r2SCAN ΔSCF on r2SCAN+rVV10 geometries predicts that a surface Al atom (bonded to 3 O, and to F of the adsorbate; 0.3 Å above the adsorbate-free surface's top heavy atom; one of 3 alike) beside intact adsorbed TaF5 on Al₂O₃(0001) (α phase, clean surface) (coverage 0.73 per nm²) (remark: its lab check passed, but had no case like this) has a ΔBE(Al 2p3/2) vs. the substrate peak of 0.60 eV, an Al 2p3/2 BE shift from the substrate line (initial-state part only) of 0.11 eV and a final-state relaxation term in BE(Al 2p3/2) − BE(substrate Al 2p3/2) of 0.49 eV. PBEsol ΔSCF on r2SCAN+rVV10 geometries predicts that an Al atom (in C4H10AlO; bonded to O and C, and to 2 O of the surface) of the adsorbed product of the step O-H* + AlMe2(OiPr) → O-AlMe(OiPr)* + CH4 on amorphous HfO₂ bearing 6.7 OH groups per square nanometer (coverage 0.84 per nm²) (remark: not checked against measurements; one small patch, and a learned potential made the glass; the product may have lower forms) has an Al 2p3/2 core-level shift relative to Al bonded to O and 2 C in gas-phase AlMe2(OiPr) of -1.56 eV. PBEsol ΔSCF on r2SCAN+rVV10 geometries gives an Al atom (bonded to N, and to 3 Ru of the surface) of intact adsorbed AlH3(NMe3) on clean Ru(0001) surface (coverage 0.99 per nm²) (remark: not checked against measurements) a core-level Al 2p3/2 binding-energy shift (relative to Al bonded to 3 H and N in gaseous AlH3(NMe3), after adding the adsorbate-free surface's work function) of -0.08 eV. HSE06 ΔSCF on r2SCAN+rVV10 geometries predicts that a surface Al atom (bonded to 3 N, and to N of the adsorbate; level with the adsorbate-free surface's top heavy atom; Al-N 1.85 to 1.97 Å, Al-adsorbate N 1.95 Å) beside reacted Ta(NMe2)5 (split into C8H24N4Ta (on Al and N) and C2H6N (on Al)) on bare (101̄0) face of AlN (coverage 0.59 per nm²) (remark: its lab check passed, but had no case like this; other products may be lower) has a ΔBE(Al 2p3/2) vs. the substrate peak of 1.11 eV.